DFT results

Crystal	Symmetry	Case	Theory	Remark	Result
Na2CdSTe	P3m1	[1-100]–[0001] shear strain: +3.38%	MACE-MPA-0 (machine-learned potential)	-	strain energy 1.065 meV/atom; shearing stress (τ) 0.369 GPa
CdZnSe2	Cm	-	WC	-	average volume per atom 25.5 Å³/atom
Cu2NiPt	P4/mmm	using the Cu2NiCo cell parameters	MACE-MPA-0 (machine-learned potential)	without LO-TO splitting	highest phonon wavenumber at q = 0 (without LO–TO splitting) 290 cm-1
Fr2BaSrF6	Fm-3m	+2% biaxial strain in the (111) plane	HSE	doubtful: two programs disagree under PBEsol	d_min(Fr–first shell) 3.446 Å